According to the RPA on formation and cohesion (on PBEsol's orbitals), AsRh [Pnma, #62] has a random-phase-approximation (RPA) formation energy of -0.50 eV/atom and a cohesive energy E_coh from ACFDT-RPA of 4.62 eV/atom.
At the the RPA on formation and cohesion (on PBEsol's orbitals) level, Ga₃Li₈ [R3̄m, #166] shows a random-phase-approximation (RPA) formation energy of -0.23 eV/atom and a cohesive energy E_coh from ACFDT-RPA of 2.02 eV/atom.
At the the RPA on formation and cohesion (on PBEsol's orbitals) level, Cu₅Ge₃Li₃Ni [P3m1, #156] shows a random-phase-approximation (RPA) formation energy of -0.21 eV/atom.
According to the RPA on formation and cohesion (on PBEsol's orbitals), Au₂InSc₂ [P4/mbm, #127] (remark: from fcc In) has a random-phase-approximation (RPA) formation energy of -0.77 eV/atom.